Simulation summary

polar orthorhombic (Pca21) HfO2 with Y on 6.25% of the cation sites and compensating vacancies on 1.56% of the O sites ((111) film, 0% epitaxial strain, one Hf30Y2O63 SQS supercell) was studied in r2SCAN+rVV10, where its mean polar displacement of the anions from their fluorite sites equals 0.271 Å and its mean in-plane stress (positive if tensile) equals 0.3 GPa.